Calculated properties

r²SCAN gives monoclinic Pb2CmSbO6 in #15 a ΔE_hull of 26 meV/atom, an atomisation energy per atom of 4.87 eV atom⁻¹, a mass per unit volume of 9.71 g/cm^3, a M_tot of 0.00 μB per formula unit and a formation enthalpy with spin-orbit coupling of -1.894 eV atom⁻¹.
r²SCAN predicts that Mg6Pd2Cu in P-3m1 has a cell volume per atom of 17.4 Å3/atom.
r²SCAN predicts that tetragonal Co1 La1 Sr1 Y2 in #123 has a bulk modulus of 36 GPa.
r²SCAN predicts that orthorhombic Ga1 Pt4 Sc2 Sn1 in #38 (remark: metallic, and in good metals electrons carry most of the heat) has a ratio of bulk to shear moduli (K/G) of 3.00, a longitudinal wave velocity of 4.15 km s⁻¹, a sound velocity vT (shear mode) of 1.99 km s⁻¹, a mean sound speed of 2.24 km s⁻¹, a Debye temperature (ΘD) of 256 K and a κ_min of 0.67 W/m·K.